Simulation summary

bare bixbyite In2O3(111), recoil ejection of O from the surface, kick along the outward normal to the O atom, which has 4 O-In bonds to the surface and lies 1.36 Å below the highest atom, 1.78 nm² cell at 0 K, one trajectory after a recoil of 7.58 eV
functional: r²SCAN molecular dynamics
kinetic energy of the O along the normal (at 5.68 fs): 7.23 eV
kinetic energy of the O along the normal (at 11.63 fs): 6.12 eV
kinetic energy of the O along the normal (at 17.13 fs): 4.62 eV
kinetic energy of the O along the normal (at 25.12 fs): 2.68 eV
kinetic energy of the O along the normal (at 35.67 fs): 1.55 eV
kinetic energy of the O along the normal (at 48.65 fs): 1.00 eV

α-cristobalite SiO₂(101) with 4.9 single silanols per nm², after adding 2.5 HF per nm², one impact of a neutral 25 eV Ar atom, incident along the normal, on a line that passes 1.30 Å from O 1.1 Å below the top and 0.26 Å from Si 2.1 Å below the top, slab at 0 K, depths below the host's highest atom, negative above it
functional: r²SCAN molecular dynamics
remark: one trajectory, not a mean
kinetic energy of the projectile (at 38.7 fs): 11.25 eV
kinetic energy of the projectile (at 44.7 fs): 3.45 eV
kinetic energy of the projectile (at 80.7 fs): 1.51 eV
kinetic energy of the projectile (at 101.7 fs): 1.92 eV
kinetic energy of the projectile (at 121.2 fs): 2.08 eV
kinetic energy of the projectile (at 160.2 fs): 2.16 eV

amorphous WO3, one He atom, at one cell's lowest site, centred 3.6 Å from the nearest atom of the undisturbed glass, closest contact He to O 3.58 Å
functional: r²SCAN on r²SCAN+rVV10 geometries
remark: not checked against measurements; a learned potential made the glass; bonds of the glass change; its cells are open ones, with large voids; counted from a lower form of the glass
solution energy (from the free gas, negative if bound): 0.00 eV

InAl3As4 in P-43m, F on As's site, an ordered alloy
functional: DD-RSH-CAM
transition level above valence band (+2/0): 0.66 eV
transition level below conduction band (+2/0): 1.60 eV

orthorhombic Sb2Se3 in Pnma, Sc on Sb's site, on the 4c site with 5 Se neighbours at a mean 2.84 Å, with the pure elements as reservoirs
functional: rev-vdW-DF2 with HSE06 band edges
remark: not checked against measurements
formation energy with Fermi level in mid gap: -3.12 eV
most stable charge with Fermi level in mid gap: 0.00 e

amorphous In-Ga-Zn oxide (In:Ga:Zn = 3:1:1), random atom, defect-free
functional: LAK ΔSCF on r²SCAN geometries
remark: not checked against measurements; a learned potential made the glass
core-level Ga 2p binding-energy shift (relative to its element's mean in the defect-free film, mean over 16 sites): -0.03 eV
core-level Ga 2p binding-energy shift (relative to its element's mean in the defect-free film, lowest of 16 sites): -0.38 eV
core-level Ga 2p binding-energy shift (relative to its element's mean in the defect-free film, highest of 16 sites): 0.53 eV
scatter (1σ) of the core-level Ga 2p binding-energy shift (over 16 sites): 0.25 eV
core-level Ga 2p binding-energy shift (relative to its element's mean in the defect-free film, mean over the 10 sites where it's bonded to 4 O): 0.00 eV
core-level Ga 2p binding-energy shift (relative to its element's mean in the defect-free film, mean over the 6 sites where it's bonded to 5 O): -0.07 eV

vanadium disilicide (VSi₂) in P6₂22, #180, Pᵢ migration, on the way P takes a site of Si and pushes that atom out, in the slowest direction, within the (001) plane
functional: r²SCAN + harmonic transition-state theory
remark: not checked against measurements; one saddle of the network is mostly a move of host atoms, with an assumed prefactor; a lower path may have been missed; most of the impurity would be trapped at vacancies, so a measured diffusivity would be lower
log10 of the diffusivity in m²/s (100 °C): -25.9
log10 of the diffusivity in m²/s (400 °C): -17.1
log10 of the diffusivity in m²/s (800 °C): -13.0
activation energy of diffusion (Arrhenius slope at 400 °C): 1.46 eV
log10 of the diffusion prefactor D0 in m²/s (400 °C): -6.1

amorphous Ga2O3, O atom (bonded to 3 Ga at 1.84 to 1.93 Å) (the lower in coupling of 2 such), defect-free, quenched sample 7
functional: r²SCAN with semicore states
remark: such values missed their lab check; a learned potential made the glass
quadrupole coupling C_Q of ¹⁷O: 5.37 MHz

second intermediate in the aqueous cleavage of the Si-Ge bond of Si(OH)-Ge at a corner of a ten-atom cage cut from silicon and capped with H, as on a (111) face, with Si elsewhere (a cluster model of SiGe) by HF, 3 further explicit waters, etchant at 1 mol/L, associative path; at this point: with the bond broken and a new group on the center
functional: ωB97M-V/SMD//B3LYP-D4
Si-Ge Wiberg bond order (bond to the leaving group): 0.03
intrinsic atomic orbital charge on the central Si: 1.11 e
intrinsic atomic orbital charge on the leaving Ge: -0.32 e
Si-F Wiberg bond order (new bond): 0.56

CH₃–Cl bond-breaking step CH₃Cl* → CH₃* + Cl* on Al-terminated D023-ZrAl₃(110)
functional: harmonic transition-state theory on rev-vdW-DF2
remark: this method missed its lab check on barriers
log10 of the forward rate constant in s⁻¹ (200 °C): 9.6
log10 of the forward rate constant in s⁻¹ (300 °C): 10.2
log10 of the forward rate constant in s⁻¹ (400 °C): 10.7
log10 of the backward rate constant in s⁻¹ (300 °C, per site at unit coverages): -7.4
log10 of the reaction probability per collision from the gas (300 °C): -1.3

Ge(111) surface with H termination, reaction GaCl3(g) + H* → GaCl2* + HCl(g) (exchange with a surface group; the two bonds swap partners) at a surface Ge atom, 1.25 nm² cell
functional: r²SCAN+rVV10
remark: not checked against measurements
activation barrier (from the adsorbed state): 1.17 eV
transition-state energy (relative to the separated reactants): 0.50 eV
reverse barrier (from the adsorbed products): 0.82 eV

(2×1)-reconstructed Si(100) carrying one H on every dimer atom, etch step (*Si)SiBr3 + Br(g) → *Si• + SiBr4(g) (Br• breaking the last Si-Si back bond; once the site has reacted with 2 HBr), 1.18 nm² cell
functional: rev-vdW-DF2//r²SCAN+rVV10
remark: not checked against measurements; without the halogen atom's spin-orbit coupling
adsorption energy before reaction (negative if bound): -0.56 eV
reaction energy (from the separated reactants to the separated products): -1.53 eV

atomic H adsorbed on Ni/Si-terminated NiSi(111) precovered with 1.3 iPr-amd per nm², 1.54 nm² cell, iPr-amd: N,N'-diisopropylacetamidinate
functional: optB88-vdW//rev-vdW-DF2
remark: the same calculation in rev-vdW-DF2 missed its lab check on clean surfaces; the clean surface's cell may differ in width
change in adsorption energy from the clean surface (positive if weaker): 0.03 eV

clean (101̄0) surface of AlN, surface Al atom (bonded to 3 N, and to C of the adsorbate; 0.2 Å above the adsorbate-free surface's top heavy atom) beside reacted GaEt3 (split into C4H10Ga (on Al and N) and C2H5 (on Al)), coverage 1.08 per nm²
functional: r²SCAN ΔSCF on r²SCAN+rVV10 geometries
remark: its lab check passed, but had no case like this; its calibration, in a metal, may not carry over; other products may be lower
core-level Al 2p3/2 binding energy (from the vacuum level of the adsorbate-free surface, calibrated to one measured line): 76.91 eV

bare m-HfO₂(1̄11) surface, C atom (bonded to O and 2 C, and to O of the surface) of intact adsorbed acetone, coverage 0.76 per nm²
functional: HSE06 ΔSCF on r²SCAN+rVV10 geometries
remark: its lab check passed, but had no case like this; a bond of the surface opens
core-level C 1s binding energy (from the vacuum level of the adsorbate-free surface, calibrated to one measured line): 292.82 eV

vacant N site near the boundary between Al₂O₃ and Al₀.₂₅Ga₀.₇₅N(0001), 1.5 Å into the Al0.25Ga0.75N from interface 1, the Ga face, (0001), of Al0.25Ga0.75N against Al2O3
functional: TASK
remark: one site in one model; the defect moves or rebonds away from this site; the same calculation in HSE06 missed its lab check
transition level above valence band of Al0.25Ga0.75N (+1/-1): 3.41 eV